DFT results

| crystal | case | functional | remark | log10 of the uptake rate on Ru(0001) over that on chlorinated Si3N4 (150 °C) | log10 of the uptake rate on Ru(0001) over that on chlorinated Si3N4 (250 °C) | log10 of the uptake rate on Ru(0001) over that on chlorinated Si3N4 (350 °C) |
|---|---|---|---|---|---|---|
| bare Ru(0001) versus β-Si3N4(0001) with 6.0 Cl and 6.0 NH per nm² | initial uptake of bis(cyclopentadienyl)ruthenium with no inhibitor, at 10 Pa precursor | transition-state theory on optB88-vdW//r2SCAN+rVV10 (no better than guessing on published processes) | r2SCAN+rVV10 missed its lab check on sticking probabilities; first steps on ideal surfaces, not a film's selectivity; this approach missed its lab check on selectivity; uptake on Ru(0001) may be too high; uptake on chlorinated Si3N4 may be too high | 51.8 | 42.6 | 36.3 |